Formula & Space group & System & Theory & Remark & Direction-averaged hole mass m_h (harmonic mean) [m_e] \\
\hline
FeCaBaH6 & F-43m & - & LDA & doubtful & 6.464 \\
SnGeSe2 & Pmc21 & - & PBE & - & 0.352 \\
Ga3InS4 & P3m1 & - & r²SCAN+D3(BJ) & - & 0.470 \\
LaScO3 & P3m1 & at 4.5 GPa & PBEsol & doubtful & 2.130 \\
TiBi2MgO6 & R3 & under biaxial strain of +1.6% in the (0001) plane & RPBE & doubtful & 1.382 \\
SnGeSiN4 & Cm & - & PBEsol & - & 0.648 \\
Sr2SBr2 & Ibam & - & LDA & doubtful: it relaxed to a cell whose proportions differ from the given one's by over 8% & 1.103 \\
Mn2CaBaO6 & P-6m2 & using the BaSrMn2O6 cell parameters & PBE & doubtful: the gap is so narrow that the bands may be inverted & 2.969 \\